Simulation summary

According to G0W0@ωB97X-D3(BJ)//ωB97X-D3(BJ), gaseous Zn(OH)(acac) (name: (acetylacetonato)(hydroxo)zinc) (remark: not checked against measurements) has a binding energy of occupied level 26 (counted from the highest, with levels of like energy grouped) of 31.9 eV.